Calculations on a C atom (bonded to 3 H and C; 2.3 Å above the adsorbate-free surface's top heavy atom) of intact adsorbed InEt3 on α-cristobalite SiO2(101) with 4.9 single silanols per nm² (coverage 0.61 per nm²) with r2SCAN ΔSCF on r2SCAN+rVV10 geometries (remark: its lab check passed, but had no case like this) yield a C 1s core-electron binding energy (CEBE) from the adsorbate-free substrate's vacuum level on a scale anchored to one measured line of 289.97 eV.